Simulation summary

We ran DFT (PBEsol) on tetragonal AuIrPdTi in No. 119 (fixed TiPdNiAu cell) and found that its electrical resistivity at 300 K is 14.4 micro-ohm cm.